Calculated properties

formula & symmetry & system & method & remark & result \\
\hline
TiSiO$_4$ (titanium orthosilicate) & #65 & under an applied pressure of 20 GPa & DFT (PBEsol) & - & calculated minimum direct band gap 1.087 eV \\
Na$_2$MoBr$_6$ & #148 & under uniaxial strain of -4.5% in the [11$\bar{2}$0] direction, other dimensions fixed & r2SCAN meta-GGA & - & calculated band-gap energy 0.0 eV \\
Cd3SnSe4 & I-42m & - & mBEEF & - & calculated band-gap energy 1.4 eV \\
SnGeSeTe & #99 & under an applied pressure of 1.5 GPa & HSE06 hybrid DFT & doubtful: the cell's symmetry or starting geometry may have kept it from a lower structure & volume per atom 27 Å3/atom \\
TaIr$_2$Ga & #139 & - & MS1 & - & density of states within about 0.2 eV of the Fermi energy 0.236 states/eV per atom; average band velocity magnitude at E$_F$ 4.308 10⁵ m/s \\
Hf$_5$In & #123 & at the lattice parameters of Nb$_5$In & DFT (PBEsol) & - & ρ$_{0λ}$ along c 23.18 10⁻¹⁶ Ω m² \\
Sr$_2$CaGaN$_3$ & #123 & - & rev-vdW-DF2 & - & volume per atom 18 Å3/atom \\
La$_2$Ni$_3$Ge & #187 & +0.5% biaxial strain parallel to (0001) & HSE06 hybrid DFT & - & volume per atom 20 Å3/atom \\
InGa$_3$P$_3$As & #160 & - & evGW0@r²SCAN & - & calculated band-gap energy 1.3 eV \\
V$_2$MoP$_3$ & #155 & - & DFT-LDA & - & volume per atom 13 Å3/atom \\
IrGe & #198 & - & DFT (PBEsol) & - & unit-cell edge length a 4.865 Å; ρ$_{calc}$ 15.28 g/cm3; average nearest-neighbor distance 2.553 Å \\
CaPb$_2$SnTe$_4$ & #123 & at the lattice parameters of SrPb$_2$SnTe$_4$ & DFT (PBEsol) & without LO-TO splitting & highest Γ-point phonon frequency 139 cm-1 \\
CuPt-ordered GaAlAs$_2$ & - & - & HSE06 hybrid DFT & - & calculated band-gap energy 1.8 eV \\
Pt$_4$P$_3$N$_5$ & #146 & - & MS-PBEl & - & formation energy referenced to the Pa$\bar{3}$ phases of PtN$_2$ and PtP$_2$ 8.732 meV per atom \\
SrHOI & P63mc & -3% biaxial strain in the (0001) plane, other dimensions held & TASK & - & calculated band-gap energy 6.2 eV \\
Mo$_4$GeSi$_7$ & #25 & - & DFT (PBEsol) & without LO-TO splitting & highest Γ-point phonon frequency 448 cm-1 \\
Al$_4$N$_2$PAs & #8 & - & DFT (PBEsol) & - & calculated band-gap energy 0.0 eV \\
SnGeBi2S5 & R3m & - & HSE06 hybrid DFT & - & calculated minimum direct band gap 0.190 eV \\
NaLiCdO2 & P3m1 & +3% biaxial strain in the (11-20) plane & r²SCAN+D4 & without LO-TO splitting & highest Γ-point phonon frequency 498 cm-1 \\
MgHg$_2$Cd$_2$S$_5$ & #44 & - & r2SCAN meta-GGA & - & formation energy from the elements -0.8 eV atom⁻¹ \\
CaSnO$_3$ (calcium stannate) & #63 & ε_[100] = +2%, uniaxial & DFT (PBEsol) & - & calculated minimum direct band gap 2.372 eV \\
Mg$_4$ZnS$_2$Te$_3$ & #44 & - & r2SCAN meta-GGA & - & m$_h$* (harmonic average over directions) 0.595 m₀; highest phonon frequency at q = 0 for the cell used in the calculation 356.6 cm-1 \\
InGa$_3$P$_2$Sb$_2$ & #38 & - & DFT (PBEsol) & - & B$_0$ 60 GPa \\
NbV$_3$Ni$_2$ & #42 & at the lattice parameters of Ta$_3$NbNi$_2$ & HSE06 hybrid DFT & - & calculated band-gap energy 0.0 eV \\
Fr$_2$LuAgBr$_6$ & #225 & ε_[110] = -0.75%, uniaxial & r2SCAN meta-GGA & - & static dielectric constant κ 9 \\
Zn3CdTe4 & Amm2 & - & HSE06 hybrid DFT & - & calculated minimum direct band gap 1.931 eV \\
In$_3$GaP$_3$As & #38 & - & HISS+SOC & - & volume per atom 24 Å3/atom \\
LiRhF$_4$ & #65 & - & rVV10 & - & formation energy from the elements -2.2 eV atom⁻¹ \\
Y$_3$Ru$_2$Pt & #123 & - & DFT (PBEsol) & - & volume per atom 19 Å3/atom \\
Sc$_3$Pd$_2$Ni & #123 & ε_[110] = -3%, uniaxial & r2SCAN meta-GGA & - & volume per atom 17 Å3/atom \\
Cu$_3$In$_4$ & #65 & at the lattice parameters of Rh$_3$In$_4$ & r2SCAN meta-GGA & - & average nearest-neighbor distance 2.745 Å; mean bond length between the Cu site and its 12 nearest neighbours 2.896 Å \\
ScCuCoGa & #216 & - & WC & - & formation energy from the elements -0.4 eV atom⁻¹ \\